Simulation summary

Within r2SCAN+rVV10, HgAl2S4 (I-4) is found to have an electron density-of-states effective mass of 0.29 m_0, a minimum directional electron effective mass of 0.25 m_0, an electron effective mass in the heaviest direction of 0.45 m_0, an energy of the next band above the CBM at the same k-point, relative to the CBM of 1.40 eV, a hole density-of-states effective mass of 7.46 m_0 and an effective hole mass mh* along the direction of smallest mass of 2.30 m_0.